Computed values

## InGaZnO4 (amorphous), Zn atom (bonded to 4 O and 1 H; to 3 O without the defect; 2.02 Å from the defect) at an O vacancy holding one H (charge +1; as H on metal; the missing O was bonded to 1 Ga and 2 Zn; nearest metals Zn at 1.9 Å, Zn at 2.1 Å, Ga at 2.1 Å, Zn at 2.8 Å and In at 3.3 Å)
LAK on r2SCAN geometries results
remark: such values missed their lab check; a learned potential made the glass; includes a lasting rearrangement of the glass
quadrupole coupling C_Q of ⁶⁷Zn: 18.2 MHz